Computed values

With GW (G₀W₀@PBE), we obtain for ordered Hf0.5Zr0.5S2 in P-3m1 (-0.8% uniaxial strain along [1-100]) a computed band gap of 1.50 eV. Calculations on Zn7Se2Te5 in R3m with r2SCAN0 yield a computed band gap of 2.37 eV. Calculations on PbSn3O4 in Cm with HSE06@PBE yield a computed band gap of 2.13 eV. Calculations on ordered Sn0.6Si0.4 in R3m with GGA-PBEsol yield a computed band gap of 0.00 eV. With GGA-PBE, we obtain for ordered Si0.5Ge0.5 in P-6m2 (-1.5% biaxial strain in the (10-10) plane) a computed band gap of 0.22 eV. Measurements on Si0.5Ge0.5 (alloy, amorphous) find an optical gap of 1.43 eV (film, hydrogenated a-Si,Ge:H, about 50 at.% Ge, magnetron sputtered, Tauc plot). Calculations on Sr2ZrNbO6 in I4/m (-1.2% biaxial strain in the (100) plane) with GGA-PBEsol yield a computed band gap of 0.00 eV. Calculations on an atomically thin sheet of MoS2 (+1% uniaxial strain along a shortest lattice vector) with GGA-PBE yield a computed band gap of 1.57 eV. With WC, we obtain for LaInO2Se in P2/m (at 10 GPa) a computed band gap of 0.00 eV. Calculations on SrGaSiH in P3m1 with WC yield a computed band gap of 0.37 eV. Calculations on MoSeTe in P3m1 (+1.5% biaxial strain in the (0001) plane) with LDA (remark: doubtful: so small a gap may close between the k-points) yield a computed band gap of 0.04 eV. Calculations on CuAu-ordered Ga2PAs in P-4m2 with revPBE yield a computed band gap of 0.69 eV. When GaP0.5As0.5 (alloy, F-43m) is measured, the band gap is 2.05 eV. With r²SCAN, we obtain for AuSn3 in Fm-3m a computed band gap of 0.00 eV. Calculations on PbAsO3 in Fm-3m with HSE06@PBE yield a computed band gap of 1.19 eV. Calculations on Ga2AlAs3 in Imm2 with GLLB-SC yield a computed band gap of 1.37 eV. Calculations on ordered Ta0.5Nb0.5NiAl2 in Cm (at 2.5 GPa) with LDA yield a computed band gap of 0.00 eV. Calculations on Ba2ZrTaO6 in P4/mmm (+2% uniaxial strain along [100]) with GGA-PBEsol yield a computed band gap of 0.00 eV.